First-principles data

Formula & Case & Method & Remark & 0 K bond dissociation energy [eV] \\
\hline
removal of one fluorine atom from an isolated PtF$_{5}$ molecule to leave PtF$_{4}$ & - & CCSD(T)//ωB97X-D3(BJ) & not checked against measurements & 1.31 \\
gas-phase dissociation ScPhCl2 → ScPhCl + Cl & - & CCSD(T)//ωB97X-D3(BJ) & not checked against measurements & 5.37 \\
isolated-molecule dissociation GeF(hmds) → GeF + hmds & hmds: bis(trimethylsilyl)amido & ωB97M-V//ωB97X-D3(BJ) & not checked against measurements & 4.04 \\
removal of one chlorine atom from an isolated ZrCl$_{3}$(NiPr$_{2}$) molecule to leave ZrCl$_{2}$(NiPr$_{2}$) & - & r2SCAN-D4//ωB97X-D3(BJ) & not checked against measurements & 5.11 \\
gas-phase dissociation PMe2(tBu) → PMe(tBu) + CH3 & - & PBE0-D3(BJ)//ωB97X-D3(BJ) & not checked against measurements & 3.03 \\
gas-phase dissociation CoH(iPr-amd) → CoH + iPr-amd & iPr-amd: N,N'-diisopropylacetamidinato & r2SCAN-D4//ωB97X-D3(BJ) & not checked against measurements; the double hybrid and the other functionals disagree & 3.46 \\
the gas-phase dissociation Cr(CO)5(CNMe) → Cr(CO)5 + CNMe & CNMe: methyl isocyanide & r2SCAN-D4//ωB97X-D3(BJ) & not checked against measurements & 2.07 \\
gas-phase dissociation MnCp(C2H4)(CO)2 → MnCp(CO)2 + C2H4 & - & ωB97M-V//ωB97X-D3(BJ) & not checked against measurements; the double hybrid and the other functionals disagree; a ground state's spin is unsure & 1.12 \\
gas-phase dissociation PH(NEtMe)2 → P(NEtMe)2 + H & - & PBE0-D3(BJ)//ωB97X-D3(BJ) & not checked against measurements & 3.09 \\